With DD-r²SCANH, we obtain for orthorhombic neodymium cobaltite [Pnma, No. 62] (remark: 4f levels left out) a theoretical E_g of 2.4 eV.